DFT results

When Na3Li2RuO4 in C2 is calculated with SevenNet-0 (machine-learned potential) (remark: doubtful: the cell and its end members may not have kept one structure), the energy relative to the composition-weighted average of Li5RuO4 and Na5RuO4 in their C2/m forms is 54.31 meV atom⁻¹.